Simulation summary

Calculations on Lu2B2O4SeS [Cm] with SevenNet-0 (machine-learned potential) yield a shear modulus (Hill average) of 17.18 GPa, a Young's modulus (Hill average) of 46.62 GPa, a Poisson's ratio (Hill average) of 0.356, a longitudinal speed of sound in a polycrystal of 3.948 km/s, a transverse speed of sound in a polycrystal of 1.864 km/s and an elastic Debye temperature of 236.8 K.

With MACE-MPA-0 (machine-learned potential), we obtain for Hf3CN [R3m] a shear modulus (Hill average) of 98.82 GPa, a Young's modulus (Hill average) of 252.3 GPa, an elastic constant C11 of 368.5 GPa, an elastic constant C12 of 114.2 GPa, an elastic constant C13 of 97.26 GPa and an elastic constant C33 of 340.8 GPa.

With PET-OMAD-S (machine-learned potential), we obtain for V$_{4}$C$_{3}$O [#65] a shear modulus (Hill average) of 159.8 GPa, a Young's modulus (Hill average) of 400.3 GPa, a Poisson's ratio (Hill average) of 0.252, a longitudinal speed of sound in a polycrystal of 8.947 km/s, a transverse speed of sound in a polycrystal of 5.149 km/s and an elastic Debye temperature of 824.3 K.

Calculations on YScPtPd [#216] with MACE-MPA-0 (machine-learned potential) yield a shear modulus (Hill average) of 21.87 GPa, a Young's modulus (Hill average) of 61.31 GPa, an elastic constant C11 of 146.0 GPa, an elastic constant C12 of 83.29 GPa, an elastic constant C44 of 17.13 GPa and a Poisson's ratio (Hill average) of 0.402.

With SevenNet-l3i5 (machine-learned potential), we obtain for Mn5CoPt2 [I4/mmm] a shear modulus (Hill average) of 74.07 GPa, a Young's modulus (Hill average) of 193.8 GPa, a highest zone-centre vibration of the computed cell of 234.7 cm⁻¹, an energy of mixing from Co3Pt and Mn3Pt in the Pm-3m structure of -30.07 meV/atom, a Poisson's ratio (Hill average) of 0.308 and a longitudinal speed of sound in a polycrystal of 4.708 km/s.

Calculations on NbNi$_{6}$Si [#187] with SevenNet-l3i5 (machine-learned potential) yield a shear modulus (Hill average) of 48.29 GPa, a Young's modulus (Hill average) of 135.2 GPa, an elastic constant C11 of 312.2 GPa, an elastic constant C12 of 193.3 GPa, an elastic constant C13 of 171.7 GPa and an elastic constant C33 of 321.1 GPa.

With DFT (PBEsol), we obtain for Ag$_{2}$HgGeTe$_{4}$ [#82] a shear modulus (Hill average) of 14.57 GPa, a Young's modulus (Hill average) of 39.61 GPa, an elastic constant C11 of 59.24 GPa, an elastic constant C12 of 40.56 GPa, an elastic constant C13 of 41.42 GPa and an elastic constant C33 of 57.42 GPa.

With Stillinger-Weber (force field), we obtain for Zn4S2SeTe [I-4] a shear modulus (Hill average) of 34.96 GPa, a Young's modulus (Hill average) of 91.81 GPa, an elastic constant C11 of 117.4 GPa, an elastic constant C12 of 63.45 GPa, an elastic constant C13 of 64.18 GPa and an elastic constant C33 of 117.6 GPa.

With DFT (PBEsol), we obtain for SrCaZnN2 [I4mm] a shear modulus (Hill average) of 40.78 GPa, a Young's modulus (Hill average) of 104.3 GPa, an elastic constant C11 of 137.3 GPa, an elastic constant C12 of 34.64 GPa and an elastic constant C13 of 43.72 GPa.

With DFT (PBEsol), we obtain for magnesium tantalate [#38] a shear modulus (Hill average) of 17.18 GPa, a Young's modulus (Hill average) of 47.00 GPa, a Poisson's ratio (Hill average) of 0.368, a longitudinal speed of sound in a polycrystal of 3.975 km/s and a transverse speed of sound in a polycrystal of 1.818 km/s.

With PET-OMat-S (machine-learned potential), we obtain for RbGaGeBr$_{6}$ [#149] a shear modulus (Hill average) of 4.65 GPa, a Young's modulus (Hill average) of 12.51 GPa, an elastic constant C11 of 24.38 GPa, an elastic constant C12 of 16.34 GPa, an elastic constant C13 of 6.61 GPa and an elastic constant C33 of 18.19 GPa.

With PET-OMAD-S (machine-learned potential), we obtain for Cd$_{3}$HgSSeTe$_{2}$ [#8] a shear modulus (Hill average) of 12.88 GPa, a Young's modulus (Hill average) of 35.33 GPa, a highest zone-centre vibration of the computed cell of 246.4 cm⁻¹, an energy of mixing from Cd4SSeTe2 and Hg4SSeTe2 in the P-42m structure of 2.383 meV/atom, a Poisson's ratio (Hill average) of 0.372 and a longitudinal speed of sound in a polycrystal of 3.191 km/s.